Relaxed structures from a DFT study of these cases:
- bulk polar (Pca21) ZrO2; stress-free
- bulk bcc W; stress-free
- a shorted capacitor of polar (Pca21) ZrO2 (001) between W(110) electrodes; 8 cation planes thick, bcc W strained to fit the film, abrupt single-domain model

They can include metastable forms, forms that only their symmetry keeps from distorting, and reference structures, such as a clean host or a free molecule. Many lattices were held, and may come from another functional. Learned potentials proposed many of the starting structures, and made any amorphous part.

A periodic stack of film and electrode (99 O, 55 W and 48 Zr atoms), relaxed in r2SCAN+rVV10 with its third lattice vector free:
202
Lattice="5.2694 0 0 0 15.1772 0 1.4553 -2.7366 31.9579" pbc="T T T"
O 3.361 6.058 0.639
O 0.722 6.624 0.698
O 3.459 0.996 0.753
O 0.815 1.532 0.75
O 3.405 11.127 0.822
O 0.799 11.648 0.757
O 4.005 3.594 1.093
O 1.353 4.036 1.057
O 3.957 8.633 1.155
O 1.328 9.082 1.191
O 4.05 13.7 1.189
O 1.432 14.124 1.173
Zr 5.362 2.606 2.431
Zr 2.714 5.012 2.404
Zr 2.769 -0.063 2.478
Zr 5.356 7.682 2.462
Zr 2.721 10.037 2.495
Zr 0.135 12.688 2.476
O 4.519 0.956 3.248
O 1.873 1.605 3.217
O 4.486 5.992 3.169
O 1.857 6.664 3.2
O 4.509 11.046 3.261
O 1.878 11.703 3.274
O 3.766 3.635 3.669
O 1.136 3.98 3.663
O 3.784 8.671 3.732
O 1.145 9.028 3.744
O 3.798 13.743 3.74
O 1.164 14.089 3.728
Zr 5.075 -0.085 5.019
Zr 2.434 2.618 4.985
Zr 5.053 4.986 4.971
Zr 2.411 7.675 5.016
Zr 5.059 10.042 5.038
Zr 2.438 12.74 5.032
O 0.678 1.609 5.746
O 3.287 5.98 5.712
O 0.644 6.675 5.725
O 3.306 0.936 5.753
O 3.3 11.045 5.773
O 0.665 11.729 5.77
O 4.016 3.615 6.239
O 1.377 3.992 6.237
O 3.997 8.664 6.289
O 1.368 9.044 6.293
O 4.018 13.733 6.291
O 1.38 14.107 6.285
Zr 5.385 2.624 7.529
Zr 2.744 4.988 7.53
Zr 2.756 -0.074 7.555
Zr 5.382 7.68 7.561
Zr 2.748 10.033 7.571
Zr 5.386 12.727 7.569
O 4.523 5.972 8.241
O 4.518 0.936 8.294
O 1.878 1.611 8.289
O 1.887 6.688 8.26
O 4.516 11.036 8.3
O 1.892 11.737 8.285
O 3.802 3.613 8.79
O 1.169 3.99 8.794
O 3.805 8.663 8.844
O 1.167 9.053 8.844
O 3.807 13.735 8.832
O 1.176 14.104 8.825
Zr 5.076 -0.086 10.088
Zr 2.442 2.627 10.077
Zr 5.061 4.994 10.072
Zr 2.399 7.692 10.111
Zr 5.041 10.027 10.123
Zr 2.434 12.723 10.1
O 3.257 5.961 10.746
O 0.688 1.596 10.839
O 0.628 6.703 10.795
O 3.28 11.03 10.84
O 0.637 11.75 10.791
O 3.328 0.946 10.859
O 4.013 3.614 11.334
O 1.372 3.986 11.327
O 3.97 8.655 11.402
O 1.338 9.068 11.404
O 4.019 13.739 11.368
O 1.385 14.102 11.37
Zr 2.765 -0.097 12.623
Zr 5.387 2.62 12.6
Zr 2.729 5.029 12.59
Zr 5.383 12.696 12.626
Zr 5.385 7.705 12.677
Zr 2.754 10.013 12.69
O 4.537 5.946 13.234
O 1.9 6.737 13.294
O 4.534 11.002 13.349
O 1.896 11.755 13.31
O 1.893 1.596 13.38
O 4.506 0.962 13.481
O 1.188 -1.084 13.918
O 3.825 3.625 13.861
O 1.182 3.983 13.853
O 3.819 13.718 13.905
O 3.809 8.63 13.979
O 1.175 9.091 13.978
Zr 2.473 2.678 15.092
Zr 5.001 5.053 15.115
Zr 5.062 -0.196 15.173
Zr 2.384 12.664 15.188
Zr 2.322 7.728 15.261
Zr 4.983 9.996 15.262
O 3.183 5.966 15.736
O 5.793 6.766 15.708
O 3.191 10.94 15.796
O 5.847 11.745 15.9
O 1.042 1.386 16.001
O 3.695 1.149 16.176
O 1.279 3.955 16.304
O 3.859 13.705 16.399
O 1.3 -1.11 16.52
O 3.923 3.692 16.458
O 3.83 8.631 16.588
O 1.165 9.078 16.614
Zr 5.368 2.531 17.416
Zr 2.708 0.028 17.628
Zr 2.614 5.028 17.667
Zr 5.242 7.646 17.807
Zr 5.306 12.718 17.753
Zr 2.693 9.91 17.868
O 1.834 6.826 18.101
O 4.504 5.747 18.182
O 3.756 11.542 18.36
O 4.388 -0.681 18.682
O 1.33 1.177 18.703
O 1.124 11.181 18.675
O 3.901 2.091 18.768
O 1.124 3.776 18.791
O 1.619 -1.368 19.071
W 4.476 5.704 20.223
W 1.775 7.147 20.209
W 5.645 0.1 20.319
W 3.291 -1.241 20.428
W 2.709 1.559 20.402
W 5.058 2.951 20.442
W 4.107 8.499 20.381
W 1.209 9.801 20.369
W 2.177 4.366 20.497
W 3.747 11.22 20.463
W 0.944 12.443 20.499
W 1.787 -0.557 22.537
W 4.188 0.828 22.533
W 1.263 2.203 22.536
W 3.679 3.603 22.529
W 6.051 5.015 22.523
W 3.19 6.392 22.529
W 5.596 7.739 22.512
W 4.681 -1.916 22.594
W 2.712 9.12 22.567
W 5.133 10.483 22.613
W 2.279 11.861 22.606
W 2.736 1.526 24.726
W 5.132 2.913 24.732
W 2.246 4.289 24.728
W 4.637 5.677 24.706
W 1.772 7.057 24.717
W 3.195 -1.226 24.776
W 5.594 0.154 24.761
W 4.161 8.427 24.77
W 1.284 9.79 24.785
W 3.691 11.177 24.814
W 6.072 12.555 24.797
W 1.756 -0.53 26.949
W 3.717 3.59 26.901
W 6.129 4.967 26.898
W 3.23 6.342 26.912
W 5.602 7.726 26.948
W 4.595 -1.918 26.984
W 4.163 0.837 26.968
W 1.303 2.216 26.971
W 2.737 9.125 27.015
W 5.094 10.464 27.04
W 2.19 11.863 26.997
W 4.692 5.546 28.993
W 1.903 7.057 29.025
W 2.812 1.668 29.109
W 5.15 2.985 29.076
W 3.56 11.258 29.147
W 5.895 12.639 29.083
W 2.973 -1.193 29.16
W 5.536 0.039 29.189
W 2.234 4.279 29.165
W 4.338 8.277 29.216
W 6.599 9.597 29.232
O 2.107 0.372 30.514
O 4.722 1.466 30.553
O 2.054 5.797 30.696
O 4.622 6.69 30.722
O 2.278 10.689 30.75
O 5.014 11.582 30.664
Zr 3.892 -0.175 31.901
Zr 6.475 2.3 31.863
Zr 3.814 5 31.87
Zr 6.455 7.342 31.929
Zr 3.965 9.98 31.904
Zr 6.599 12.33 31.949

A periodic stack of film and electrode (99 O, 55 W and 48 Zr atoms), relaxed in r2SCAN+rVV10 with its third lattice vector free:
202
Lattice="5.2694 0 0 0 15.1772 0 1.7197 -2.0411 32" pbc="T T T"
Zr 5.052 0.011 0.035
Zr 2.504 2.769 0.014
Zr 5.146 4.955 0.05
O 3.373 11.11 0.627
O 3.41 1.03 0.696
O 3.414 6.042 0.719
O 0.791 6.639 0.746
O 0.71 11.74 0.674
O 0.796 1.644 0.755
O 4.005 8.672 1.121
O 1.353 9.132 1.092
O 3.97 13.714 1.15
O 1.365 14.186 1.065
O 4.038 3.624 1.252
O 1.408 4.035 1.314
Zr 2.746 10.071 2.444
Zr 5.385 12.728 2.444
Zr 2.743 -0.037 2.469
Zr 2.804 5.057 2.549
Zr 5.391 7.709 2.461
Zr 0.177 2.639 2.561
O 4.54 0.925 3.168
O 4.571 6.024 3.235
O 1.916 6.743 3.204
O 4.512 11.068 3.166
O 1.899 11.766 3.155
O 1.923 1.644 3.253
O 3.811 8.709 3.702
O 1.178 9.095 3.69
O 3.802 13.766 3.707
O 1.174 14.133 3.673
O 3.852 3.642 3.782
O 1.221 4.035 3.807
Zr 5.079 -0.052 5.011
Zr 2.446 7.718 5.03
Zr 5.068 10.07 5.007
Zr 2.44 12.768 4.999
Zr 2.455 2.666 5.079
Zr 5.09 5.01 5.078
O 3.316 0.939 5.717
O 0.662 1.669 5.719
O 3.297 6 5.725
O 0.674 6.733 5.723
O 3.295 11.059 5.691
O 0.657 11.788 5.675
O 1.386 14.151 6.248
O 4.017 3.636 6.324
O 1.381 4.034 6.334
O 4.017 8.694 6.266
O 1.377 9.102 6.261
O 4.018 13.748 6.259
Zr 5.408 12.771 7.545
Zr 2.777 -0.05 7.557
Zr 5.418 2.651 7.598
Zr 2.784 5.012 7.602
Zr 5.411 7.714 7.567
Zr 2.775 10.069 7.554
O 4.56 0.928 8.239
O 1.933 1.673 8.245
O 4.57 5.989 8.248
O 1.929 6.739 8.238
O 4.559 11.049 8.216
O 1.924 11.793 8.211
O 3.843 8.69 8.813
O 1.211 9.095 8.811
O 3.844 13.746 8.806
O 1.207 14.15 8.801
O 3.854 3.627 8.858
O 1.22 4.033 8.865
Zr 5.085 -0.046 10.096
Zr 2.448 2.659 10.135
Zr 5.081 5 10.136
Zr 2.448 7.706 10.102
Zr 5.08 10.063 10.089
Zr 2.447 12.772 10.082
O 0.652 6.745 10.747
O 3.289 11.04 10.742
O 0.653 11.799 10.733
O 3.291 0.918 10.753
O 0.657 1.684 10.771
O 3.285 5.971 10.763
O 4.008 13.744 11.349
O 1.38 14.152 11.343
O 4.009 3.616 11.4
O 1.373 4.038 11.415
O 4.011 8.682 11.354
O 1.371 9.094 11.352
Zr 2.782 -0.045 12.626
Zr 5.416 7.699 12.631
Zr 2.781 10.054 12.617
Zr 5.411 12.769 12.604
Zr 5.434 2.654 12.673
Zr 2.801 5.011 12.672
O 4.603 0.884 13.241
O 4.614 5.934 13.246
O 1.968 6.777 13.23
O 4.571 11.031 13.249
O 1.93 11.797 13.245
O 1.972 1.709 13.27
O 3.893 3.601 13.949
O 3.853 8.669 13.893
O 1.217 9.107 13.898
O 3.86 13.724 13.903
O 1.227 14.148 13.876
O 1.259 4.056 13.986
Zr 5.074 -0.09 15.127
Zr 5.051 10.076 15.148
Zr 2.425 12.715 15.129
Zr 2.448 2.676 15.207
Zr 5.075 5.008 15.204
Zr 2.406 7.753 15.151
O 3.324 0.913 15.716
O 5.933 1.687 15.71
O 3.25 5.973 15.662
O 5.9 6.776 15.666
O 3.23 10.978 15.727
O 5.878 11.793 15.781
O 1.35 14.05 16.421
O 3.938 3.692 16.507
O 3.963 8.655 16.467
O 1.272 9.156 16.482
O 3.933 13.773 16.49
O 1.31 3.979 16.644
Zr 2.697 -0.06 17.642
Zr 5.276 2.515 17.636
Zr 2.76 5.167 17.629
Zr 5.419 7.732 17.661
Zr 2.817 9.906 17.723
Zr 5.357 12.832 17.684
O 4.76 5.825 18.017
O 2.117 7.086 17.977
O 6.005 0.644 18.092
O 3.317 1.823 18.142
O 4.128 11.339 18.189
O 1.474 11.414 18.585
W 5.974 0.341 20.093
W 3.191 1.802 20.142
W 4.895 5.805 20.072
W 2.12 7.311 20.06
W 1.524 10.021 20.248
W 4.068 11.418 20.232
W 1.319 12.799 20.244
W 3.648 -1.008 20.267
W 4.448 8.659 20.259
W 5.512 3.149 20.407
W 2.579 4.508 20.385
W 2.153 -0.299 22.393
W 4.539 1.047 22.43
W 1.655 2.401 22.442
W 6.432 5.255 22.427
W 3.551 6.601 22.395
W 5.944 7.943 22.372
W 3.059 9.334 22.4
W 5.481 10.731 22.415
W 2.613 12.097 22.423
W 5.033 13.493 22.412
W 4.039 3.829 22.452
W 3.578 -1.007 24.613
W 5.97 0.369 24.619
W 3.095 1.748 24.618
W 5.485 3.147 24.614
W 2.608 4.529 24.617
W 4.992 5.908 24.589
W 2.125 7.292 24.598
W 4.514 8.651 24.603
W 1.643 10.027 24.604
W 4.047 11.41 24.619
W 6.45 12.796 24.611
W 5.01 -1.682 26.827
W 2.133 -0.311 26.818
W 4.558 1.091 26.8
W 1.639 2.463 26.821
W 4.025 3.828 26.831
W 6.423 5.207 26.788
W 3.562 6.612 26.838
W 5.94 8.007 26.802
W 3.094 9.378 26.845
W 5.493 10.726 26.806
W 2.62 12.098 26.81
W 3.571 -0.808 28.924
W 3.075 1.765 28.899
W 5.042 5.885 28.855
W 2.153 7.29 28.896
W 1.672 10.008 29.028
W 4.115 11.467 28.978
W 6.444 12.74 28.992
W 5.866 0.405 29.063
W 5.555 3.192 29.058
W 2.435 4.608 29.062
W 4.638 8.755 29.114
O 4.248 4.457 30.177
O 1.911 -0.979 30.256
O 2.823 8.74 30.266
O 2.466 11.483 30.359
O 2.415 6.2 30.615
O 5.059 7.154 30.589
O 5.61 1.77 30.683
O 5.136 12.279 30.654
O 2.971 1.928 30.856
Zr 6.754 8.017 31.838
Zr 4.166 10.696 31.91
Zr 4.148 5.652 31.958
